Simulation summary

Mo-site Mg at the symmetric tilt grain boundary with (112) boundary plane and [1-10] tilt axis in C11b MoSi2, Γ = 1/0.82 atoms/nm² | r²SCAN (remark: not checked against measurements) | segregation energy at the most stable site, relative to a substitutional site in bulk MoSi2 (negative = favorable segregation): -1.19 eV